Simulation summary

ilmenite-type ZnGeO3 [R-3]
functional: GGA-PBEsol
electron effective mass: 0.23 m_e